First-principles data

With r2SCAN meta-GGA, we obtain for Y4Rh3Zn (space group P4/mmm) a mean interband ε2 from 800 to 2500 nm of 29.